DFT results

* cubic AlZnMgSr (space group F-43m), at 1.5 GPa: PBEsol N(E) within ~0.2 eV of E$_{F}$ 0.332 states/eV per atom, ⟨v$_{F}$⟩ 8.592 10⁵ m/s
* tetragonal AlIr$_{2}$Sr$_{2}$Si (space group P4mm), -4.5% biaxial strain in the (001) plane: HSE06 N(E) within ~0.2 eV of E$_{F}$ 0.565 states/eV per atom
* trigonal Zr$_{2}$TaTe$_{6}$ (space group P-3m1): HSE06+D3(BJ) N(E) within ~0.2 eV of E$_{F}$ 0.385 states/eV per atom
* orthorhombic AlRuMg (space group Pmmm): HSE06 N(E) within ~0.2 eV of E$_{F}$ 0.244 states/eV per atom, near-E$_{F}$ spin polarization 10.17 %, G$_{VRH}$ 56.62 GPa, VRH Young's modulus 143.9 GPa, maximum site-projected spin moment 0.438 μB, ν$_{VRH}$ 0.271